Calculated properties

Q: What does transition-state theory on RPBE with r²SCAN+rVV10's prefactor give for a single Cu adatom on Cu(100) with Si in a quarter of its top layer (remark: not checked against measurements; the added element's arrangement is assumed; the prefactor is assumed, and may be tenfold off)?
A: The rate per path of the adatom exchange mechanism with a surface-layer atom at 25 °C is 2.2e+10 s⁻¹, the rate per path of the adatom exchange mechanism with a surface-layer atom at 100 °C is 6.4e+10 s⁻¹ and the rate per path of the adatom exchange mechanism with a surface-layer atom at 250 °C is 2.2e+11 s⁻¹.